Computed values

- freestanding Hf₀.₅Zr₀.₅O₂ membrane with (110) faces and 8 cation layers, derived from the monoclinic P21/c polymorph, Hf and Zr in alternate planes, with 4 H2O taken up on each face per 38 Å² cell: r2SCAN+rVV10 (remark: not checked against measurements; some molecules are loosely bound and turn easily; sensitive to the arrangement of H) distance between cation planes 7 and 8, counting from the side with the higher vacuum potential 1.546 Å
- a free-standing (101) film of 8 cation layers cut from polar orthorhombic (Pca21) HfO2, polar axis c, with 1 × (F⁻ added on the positive face and O replaced by F on the negative face) per 36 Å² cell: r2SCAN+rVV10 (remark: not checked against measurements) interlayer spacing between cation layers 7 and 8 (numbered from the positively polarized surface) 1.640 Å
- isolated slab with 8 metal-atom layers built from bulk P42/nmc ZrO₂ in the (112) orientation, indexed on a 3.6 × 3.6 × 5.2 Å cell, with 1 × (3 O replaced by 2 N) on each face per 37 Å² cell: r2SCAN+rVV10 (remark: not checked against measurements; it may have no barrier to the lower form; only metastable) distance between cation planes 7 and 8, counting from the side with the higher vacuum potential 1.518 Å